Task: estimate the PBEsol result for Ga1 Mn2 Ti1 in Fm-3m, #225 (under biaxial strain of -2.4% in the (001) plane) (remark: without LO-TO splitting).
Answer: ω_max(Γ) 305 cm⁻¹

Task: estimate the PET-MAD-S 1.6 (machine-learned potential) result for Ti in P6/mmm, #191 (uniaxially strained by +2.4% along [1-100]) (remark: without LO-TO splitting).
Answer: ω_max(Γ) 217 cm⁻¹

Q: What does r²SCAN give for Ge4RuP4 in P1 (+3% biaxial strain in the (001) plane, other dimensions held) (remark: without LO-TO splitting)?
A: The ω_max(Γ) is 389 cm⁻¹.

Q: What does r²SCAN give for RuRhPtAl3 in Amm2 (+1.5% biaxial strain in the (001) plane) (remark: without LO-TO splitting)?
A: The ω_max(Γ) is 351 cm⁻¹.

Task: estimate the r²SCAN result for As1 B2 P1 in P-4m2, #115 (at a pressure of 4 GPa) (remark: without LO-TO splitting).
Answer: ω_max(Γ) 785 cm⁻¹

Q: What does HSE06 give for Al3 V1 W2 in P4/mmm, #123 (in the Ta3W2V lattice) (remark: without LO-TO splitting)?
A: The ω_max(Γ) is 378 cm⁻¹.

Task: estimate the SevenNet-l3i5 (machine-learned potential) result for Co1 Cu1 Ti1 in Cmcm, #63 (remark: without LO-TO splitting).
Answer: ω_max(Γ) 280 cm⁻¹

Q: What does r²SCAN give for Co2 Y3 Zn1 in P4/mmm, #123 (remark: without LO-TO splitting)?
A: The ω_max(Γ) is 178 cm⁻¹.

Q: What does PBEsol give for Lu1 N4 Sc3 in P4/mmm, #123 (remark: without LO-TO splitting)?
A: The ω_max(Γ) is 621 cm⁻¹.

Task: estimate the PET-OMAD-S (machine-learned potential) result for Al2 As1 In2 Sb3 in Pmm2, #25 (remark: without LO-TO splitting).
Answer: ω_max(Γ) 322 cm⁻¹

Q: What does r²SCAN give for Ag1 F5 K2 Rb2 in C2/m, #12 (remark: without LO-TO splitting)?
A: The ω_max(Γ) is 262 cm⁻¹.

Q: What does PBEsol give for Ru2GeO in R3m (remark: without LO-TO splitting)?
A: The ω_max(Γ) is 577 cm⁻¹.